- YbSi [Cmcm], (001) surface, 5.8 Å film: r2SCAN meta-GGA electron work function 3.53 eV
- ZrHf₂Se₃Te₃ [Cm], two-dimensional structure, 1 layer thick: optB88-vdW density of states N(E) averaged over approximately E_F ± 0.2 eV 0.145 states/eV per atom
- Zr₂CS MAX phase: AM05 density of states N(E) averaged over approximately E_F ± 0.4 eV 0.217 states/eV per atom
- ordered In₀.₄Ga₀.₆Sb [Imm2], (100) face, thickness t = 6.7 Å: DFT (PBEsol) surface formation energy 0.53 J/m²